Simulation summary

Germanium-site silicon (Si_Ge) in Ag3Ca4Ge (space group R-3m) (site fraction 1/4) was studied in HSE06, where its mean density of states in a window of roughly ±0.4 eV centred on EF equals 0.370 states/eV per atom.
Within r²SCAN, the (010) surface of Pb5SnS6 (space group C2/m) (6.2 Å film) is found to have an average distance from each atom to its closest neighbor of 2.792 Å, a slab thickness d between the centres of the outermost atoms of 3.945 Å and a minimum interatomic distance of 2.649 Å.
La3SmN4 (space group Pm-3m) was studied in HISS, where its net spin moment equals 0.62 μ_B/atom.
a (010)-oriented GaTi2Si3 surface (space group Amm2) (slab thickness = 7.1 Å) was studied in PBEsol, where its mean density of states in a window of roughly ±0.2 eV centred on EF equals 0.599 states/eV per atom.
The (100) surface of La2Zn2In (space group P4/mbm) (10.8 Å film) was studied in r²SCAN, where its mean density of states in a window of roughly ±0.2 eV centred on EF equals 0.809 states/eV per atom.
Sr3BaS2H4 (space group Cm) was studied in r²SCAN, where its K0 equals 41 GPa.
Within HSE06, the (101) surface of NbMo4Cr (space group P4/mmm) (11.8 Å film) (remark: doubtful: it includes the strain energy of another functional's geometry) is found to have a surface energy σ of 3.39 J m⁻².
A (100) slab of Au5Ni (thickness ≈ 13 Å, indexed as {100} in the underlying tetragonal cell, Ag substituted for the outermost Au) was studied in HSE06 (remark: doubtful), where its workfunction equals 4.29 eV.
Within HSE06, neutral hydrogen in an interstitial position (H_i) in Ru (space group R-3m) (36-atom supercell) is found to have a mean density of states in a window of roughly ±0.4 eV centred on EF of 0.679 states/eV per atom.
a (110)-oriented Al4CuCoRu2 surface (space group P4mm) (slab thickness = 6.3 Å) was studied in HSE06, where its mean density of states in a window of roughly ±0.2 eV centred on EF equals 0.329 states/eV per atom, its spin polarisation in the vicinity of the Fermi level equals 8.13 % and its largest on-site spin moment equals 1.522 μB.
Within PBEsol, CoAgCs2I6 (space group P-3m1) is found to have an electron band mass of 0.94 m₀.
a (100)-oriented ZnMg4Se5 surface (space group I-4m2) (slab thickness = 4.1 Å) was studied in BLYP, where its E_vac − E_CBM equals 2.94 eV.